Simulation summary

An In atom (in CH3In; bonded to C, and to 2 Si of the surface) of reacted InMe3 (split into CH3In (on Si) and 2 × CH3 (on Si)) on unpassivated Si(111) surface in the 2×2 adatom–rest-atom structure (adsorbed at a surface density of 0.65 × 10¹⁴ per cm²) was studied in PBEsol ΔSCF on r2SCAN+rVV10 geometries (remark: its lab check passed, but had no case like this; the real surface's full reconstruction is left out; its calibration, in a metal, may not carry over; other products may be lower), where its BE(In 3d5/2) relative to E_vac of the surface prior to adsorption (single-line experimental calibration) equals 448.63 eV.